{"compound": "Ag2AuBr6", "space_group": "P2_1/c", "method": "r2SCAN+rVV10", "volume [Å³ per atom]": 27.9}